hexagonal GePbC$_{2}$ (space group P$\bar{6}$m2, No. 187)
functional: r²SCAN+rVV10
lowest ω$_{opt}$(Γ) (< 0 if imaginary): -275.7 cm⁻¹